Simulation summary

MgCrTiP$_{3}$O$_{12}$ [R3c, no. 161] | r2SCAN+U (on a learned potential's structures, which DFT didn't relax again where its forces were small, with any size correction from that potential's own relaxations) | migration barrier for interstitial H in all three directions 0.914 eV
CoSc$_{6}$Te$_{2}$ [P-62m, no. 189] | r2SCAN (on a learned potential's structures, which DFT didn't relax again where its forces were small, with any size correction from that potential's own relaxations) | migration barrier for interstitial H in all three directions 1.367 eV
orthorhombic LaInO3 [Pnma] | r2SCAN (on a learned potential's structures, which DFT didn't relax again where its forces were small, with any size correction from that potential's own relaxations) | migration barrier for interstitial H in all three directions 0.544 eV
KGdW2O8 [C2/c] | r2SCAN (on a learned potential's structures, which DFT didn't relax again where its forces were small, with any size correction from that potential's own relaxations) | migration barrier for interstitial H in all three directions 0.684 eV